DFT results

amorphous HfO₂ surface bearing 6.7 OH groups per nm², reaction O-H* + GeCl4 → O-GeCl3* + HCl, lateral cell area 1.19 nm², under 10 Pa of gas by transition-state theory on rev-vdW-DF2//r2SCAN+rVV10 (remark: this method missed its lab check on sticking probabilities; a higher saddle may lie on the way; one patch of a glass that a learned potential made; the saddle may be that of another motion) → Arrhenius activation energy of the reaction from the adsorbed state (250 °C) 0.44 eV, log10 of the rate constant of the reaction from the adsorbed state in s⁻¹ (250 °C) 10.4, log10 of the reaction probability per collision (250 °C) -0.1
bare W(110), reaction HfI4 → HfI3* + I* at a full inhibitor layer of butanethiol (bound by BuSH → C4H9S* + ½ H2; 6.1 per nm²), less one molecule per cell,, 1.48 nm² cell, gas at 10 Pa by transition-state theory on rev-vdW-DF2//r2SCAN+rVV10 (remark: not checked against measurements; from a constrained structure, not a true saddle; the inhibitors move aside, over an unknown barrier; the reference layer relaxed to a lower form; the top may be a constrained point on the way into the layer; with estimated vibrations) → Arrhenius activation energy of the reaction from the adsorbed state (250 °C) 2.20 eV, log10 of the rate constant of the reaction from the adsorbed state in s⁻¹ (250 °C) -8.7, log10 of the reverse rate constant in s⁻¹ (250 °C) 1.0, log10 of the forward rate per site in s⁻¹, ignoring the reverse reaction (250 °C) -18.8
Si-H-terminated α-cristobalite SiO₂(101) (4.9 groups/nm²), reaction Si-H* + RuCp2 → Si-Ru(C5H5)* + CpH (RuCp2 = bis(cyclopentadienyl)ruthenium), lateral cell area 1.63 nm², under 10 Pa of gas by transition-state theory on HSE06-D3(BJ)//r2SCAN+rVV10 (remark: r2SCAN+rVV10 missed its lab check on sticking probabilities) → Arrhenius activation energy of the reaction from the adsorbed state (250 °C) 2.45 eV, log10 of the rate constant of the reaction from the adsorbed state in s⁻¹ (250 °C) -10.1, log10 of the reverse rate constant in s⁻¹ (250 °C) 11.6, log10 of the reaction probability per collision (250 °C) -22.5
clean Ru(0001) surface, reaction C6H9* + H2 → BuCCH + H* at a full inhibitor layer of 1-hexyne (bound by BuCCH → C6H9* + ½ H2; 6.3 per nm²), lateral cell area 1.57 nm², under 10 Pa of gas by transition-state theory on r2SCAN+rVV10 (remark: this method missed its lab check on layers' densities and losses; a higher saddle may lie on the way; a lower path may exist) → Arrhenius activation energy of the reaction from the adsorbed state (250 °C) 1.28 eV, log10 of the prefactor of the reaction from the adsorbed state in s⁻¹ (250 °C) 9.7, log10 of the rate constant of the reaction from the adsorbed state in s⁻¹ (250 °C) -2.7, log10 of the reverse rate constant in s⁻¹ (250 °C) -0.9, log10 of the reaction probability per collision (250 °C) -14.8